First-principles data

Task: estimate the HSE06 result for an O vacancy with added F near the interface of amorphous HfO2 on amorphous Al2O3 (1.9 Å into the amorphous HfO2 from interface 1) (remark: one site in one model; a nearby site is lower; a lower state of another sort isn't counted; this method missed its lab check).
Answer: transition level above valence band of amorphous HfO2 (+1/-1) 4.46 eV

Task: estimate the TASK result for V_O with added N near the a-HfO2/a-SiO2 interface (at a depth of 0.3 Å in amorphous HfO2 from interface 1) (remark: one site in one model; the glass itself may hold the carrier; the same calculation in HSE06 missed its lab check).
Answer: transition level above valence band of amorphous HfO2 (+2/+1) 0.26 eV and transition level above valence band of amorphous HfO2 (+1/-1) 0.89 eV